Computed values

With r2SCAN, we obtain for vacancy-ordered double perovskite Rb2SnBr6 [Fm-3m] an atomic volume of 34.5 Å^3/atom. Calculations on Al2TlIn2Sb5 [Imm2] with PET-OMat-S (machine-learned potential) yield an atomic volume of 34.3 Å^3/atom. Calculations on SnHfCu [P6_3mc] with r2SCAN yield an atomic volume of 18.4 Å^3/atom. Calculations on HgCdSb4S8 [C2/m] with vdW-DF-C09 yield an atomic volume of 23.5 Å^3/atom. With PBEsol, we obtain for Hg3Zn2Te5 [I-4m2] (+2.4% uniaxial strain along [001]) an atomic volume of 31.9 Å^3/atom. With r2SCAN+SOC, we obtain for GaCu4Y [Cmmm] an atomic volume of 15.0 Å^3/atom. With r2SCAN, we obtain for CaSrBa2 [P4mm] an atomic volume of 57.1 Å^3/atom. With PBEsol+D3, we obtain for Na2AuH5 [I4mm] an atomic volume of 11.6 Å^3/atom.